DFT results

crystal	system	functional	remark	IR intensity increase ΔI per cell, as one line of the same peak height [km/mol]
(101) surface of α-cristobalite SiO$_{2}$ with 4.9 Q³ silanols/nm²	gain peak (mostly the O-H stretch of OH bonded to Hf and Si) in the infrared difference spectrum (after less before, reacting groups only, field normal to the surface, 20 cm-1 line width) of the step O-HfCl3* + MeNH2 → O-HfCl2(NHMe)* + HCl (earlier: HfCl4 binds at O-H and loses Cl as HCl), supercell cross-section 1.6 nm²	r²SCAN+rVV10	not checked against measurements; the product may have lower forms	15
Si(111) with each topmost Si atom capped by a single OH group	gain peak (mostly the O-H stretch of OH bonded to Si) in the infrared difference spectrum (after less before, reacting groups only, field normal to the surface, 20 cm-1 line width) of the step O-H* + SiMe3(NMe2) → O-SiMe3* + HNMe2, supercell cross-section 1.2 nm²	r²SCAN+rVV10	not checked against measurements; an idealized termination; the product may have lower forms	39